Sr4Hf3O10 (Ruddlesden-Popper), stress-free by HSE06 on r²SCAN+rVV10 geometries (remark: not checked against measurements; the Ruddlesden-Popper cell can't hold tilts that may lower it) -> energy relative to 3 perovskite SrHfO3 + 1 rock-salt SrO 47.0 meV per formula unit